According to r2SCAN, the (100) surface of ThCo2Sn2 (P4/nmm) (ending in ThCo2Sn2 over ThCo2Sn2) has a tensile surface stress τ averaged over in-plane directions of 1.6 N/m. At the r2SCAN+rVV10 level, the K2MnP2S6 (011) surface (P21/c) (KS2-terminated, with K beneath) shows a tensile surface stress τ averaged over in-plane directions of 0.2 N/m.